Computed values

Within MACE-MPA-0 (machine-learned potential), BaSrRu2O6 [Amm2] is found to have a bulk modulus K of 144 GPa.
PbGeSi14 [P-42m, #111] was studied in GFN1-xTB (tight binding), where its bulk modulus K equals 77 GPa.